Calculated properties

With r2SCAN+rVV10 shifted to the HSE06 gap, we obtain for Au2(SeO3)2(SeO4) [Cmc21, #36] a photon energy hν at the 1 per micron onset of direct absorption of 3.23 eV, a theoretical absorption edge offset above E_g of 0.56 eV, a photon energy hν at the 10 per micron onset of direct absorption of 3.97 eV, a linear absorption coefficient (direct transitions, 589 nm) of 0.00 per μm and a maximum theoretical PV efficiency for a 0.5-micrometer-thick absorber (direct absorption only) of 3.1 %.
Calculations on C14H19N2O2 [Cc, #9] with r2SCAN+rVV10 shifted to the HSE06 gap yield a photon energy hν at the 1 per micron onset of direct absorption of 3.93 eV, a theoretical absorption edge offset above E_g of 0.50 eV, a photon energy hν at the 10 per micron onset of direct absorption of 5.08 eV, a linear absorption coefficient (direct transitions, 589 nm) of 0.00 per μm and a maximum theoretical PV efficiency for a 0.5-micrometer-thick absorber (direct absorption only) of 0.1 %.
With r2SCAN+U shifted to the HSE06 gap, we obtain for Li2BaMnV2O8 [P-3, #147] a photon energy hν at the 1 per micron onset of direct absorption of 3.74 eV, a theoretical absorption edge offset above E_g of 0.00 eV, a photon energy hν at the 10 per micron onset of direct absorption of 3.85 eV, a linear absorption coefficient (direct transitions, 589 nm) of 0.00 per μm and a maximum theoretical PV efficiency for a 0.5-micrometer-thick absorber (direct absorption only) of 0.4 %.
Calculations on Cs2Co(CO3)2 [C2/m] with r2SCAN+U+rVV10 shifted to the HSE06 gap yield a photon energy hν at the 1 per micron onset of direct absorption of 4.93 eV, a theoretical absorption edge offset above E_g of 0.37 eV, a photon energy hν at the 10 per micron onset of direct absorption of 5.01 eV, a linear absorption coefficient (direct transitions, 589 nm) of 0.00 per μm and a maximum theoretical PV efficiency for a 0.5-micrometer-thick absorber (direct absorption only) of 0.0 %.
Calculations on LaAl3(BO3)4 [R32, #155] with r2SCAN shifted to the HSE06 gap yield a photon energy hν at the 1 per micron onset of direct absorption of 7.44 eV, a theoretical absorption edge offset above E_g of 0.34 eV, a photon energy hν at the 10 per micron onset of direct absorption of 8.02 eV, a linear absorption coefficient (direct transitions, 589 nm) of 0.00 per μm and a maximum theoretical PV efficiency for a 0.5-micrometer-thick absorber (direct absorption only) of 0.0 %.
With r2SCAN shifted to the HSE06 gap, we obtain for Li3Tb2YS6 [C2/m] (remark: 4f levels left out) a photon energy hν at the 1 per micron onset of direct absorption of 3.84 eV, a theoretical absorption edge offset above E_g of 1.01 eV, a photon energy hν at the 10 per micron onset of direct absorption of 3.90 eV, a linear absorption coefficient (direct transitions, 589 nm) of 0.00 per μm and a maximum theoretical PV efficiency for a 0.5-micrometer-thick absorber (direct absorption only) of 0.2 %.
Calculations on CaZnCo2F8 [Cmmm] with r2SCAN+U shifted to the HSE06 gap yield a photon energy hν at the 1 per micron onset of direct absorption of 6.58 eV, a theoretical absorption edge offset above E_g of 1.42 eV, a photon energy hν at the 10 per micron onset of direct absorption of 7.12 eV, a linear absorption coefficient (direct transitions, 589 nm) of 0.00 per μm and a maximum theoretical PV efficiency for a 0.5-micrometer-thick absorber (direct absorption only) of 0.0 %.
With r2SCAN+U shifted to the HSE06 gap, we obtain for PrMnGeO5 [P-1] (remark: 4f levels left out) a photon energy hν at the 1 per micron onset of direct absorption of 3.23 eV, a theoretical absorption edge offset above E_g of 0.24 eV, a photon energy hν at the 10 per micron onset of direct absorption of 4.17 eV, a linear absorption coefficient (direct transitions, 589 nm) of 0.00 per μm and a maximum theoretical PV efficiency for a 0.5-micrometer-thick absorber (direct absorption only) of 2.1 %.
With r2SCAN shifted to the HSE06 gap, we obtain for 15R-SiC a photon energy hν at the 1 per micron onset of direct absorption of 4.76 eV, a theoretical absorption edge offset above E_g of 1.91 eV, a photon energy hν at the 10 per micron onset of direct absorption of 5.27 eV, a linear absorption coefficient (direct transitions, 589 nm) of 0.00 per μm and a maximum theoretical PV efficiency for a 0.5-micrometer-thick absorber (direct absorption only) of 0.0 %.
With r2SCAN shifted to the HSE06 gap, we obtain for SrNbO2N [I4cm, #108] a photon energy hν at the 1 per micron onset of direct absorption of 3.81 eV, a theoretical absorption edge offset above E_g of 1.07 eV, a photon energy hν at the 10 per micron onset of direct absorption of 4.52 eV, a linear absorption coefficient (direct transitions, 589 nm) of 0.00 per μm and a maximum theoretical PV efficiency for a 0.5-micrometer-thick absorber (direct absorption only) of 1.3 %.
With r2SCAN+rVV10 shifted to the HSE06 gap, we obtain for C6H18Cl4P2Si [P21/c, #14] a photon energy hν at the 1 per micron onset of direct absorption of 5.55 eV, a theoretical absorption edge offset above E_g of 0.00 eV, a photon energy hν at the 10 per micron onset of direct absorption of 5.72 eV, a linear absorption coefficient (direct transitions, 589 nm) of 0.00 per μm and a maximum theoretical PV efficiency for a 0.5-micrometer-thick absorber (direct absorption only) of 0.0 %.
With r2SCAN+rVV10 shifted to the HSE06 gap, we obtain for C12H11ClN4O2 [P-1, #2] a photon energy hν at the 1 per micron onset of direct absorption of 3.69 eV, a theoretical absorption edge offset above E_g of 0.01 eV, a photon energy hν at the 10 per micron onset of direct absorption of 3.71 eV, a linear absorption coefficient (direct transitions, 589 nm) of 0.00 per μm and a maximum theoretical PV efficiency for a 0.5-micrometer-thick absorber (direct absorption only) of 0.6 %.
With r2SCAN shifted to the HSE06 gap, we obtain for K4Pd(PO4)2 [C2/m, #12] a photon energy hν at the 1 per micron onset of direct absorption of 5.11 eV, a theoretical absorption edge offset above E_g of 1.07 eV, a photon energy hν at the 10 per micron onset of direct absorption of 5.59 eV, a linear absorption coefficient (direct transitions, 589 nm) of 0.00 per μm and a maximum theoretical PV efficiency for a 0.5-micrometer-thick absorber (direct absorption only) of 0.0 %.
Calculations on CmBr2F [R3m, #160] with r2SCAN+rVV10 shifted to the HSE06 gap yield a photon energy hν at the 1 per micron onset of direct absorption of 4.93 eV, a theoretical absorption edge offset above E_g of 0.21 eV, a photon energy hν at the 10 per micron onset of direct absorption of 5.14 eV, a linear absorption coefficient (direct transitions, 589 nm) of 0.00 per μm and a maximum theoretical PV efficiency for a 0.5-micrometer-thick absorber (direct absorption only) of 0.0 %.
Calculations on BaSb2Xe5F22 [Fmmm, #69] with r2SCAN shifted to the HSE06 gap yield a photon energy hν at the 1 per micron onset of direct absorption of 5.57 eV, a theoretical absorption edge offset above E_g of 0.86 eV, a photon energy hν at the 10 per micron onset of direct absorption of 6.69 eV, a linear absorption coefficient (direct transitions, 589 nm) of 0.00 per μm and a maximum theoretical PV efficiency for a 0.5-micrometer-thick absorber (direct absorption only) of 0.0 %.
Calculations on Th(CO3)2 [C2/c, #15] with r2SCAN shifted to the HSE06 gap yield a photon energy hν at the 1 per micron onset of direct absorption of 6.66 eV, a theoretical absorption edge offset above E_g of 0.16 eV, a photon energy hν at the 10 per micron onset of direct absorption of 6.90 eV, a linear absorption coefficient (direct transitions, 589 nm) of 0.00 per μm and a maximum theoretical PV efficiency for a 0.5-micrometer-thick absorber (direct absorption only) of 0.0 %.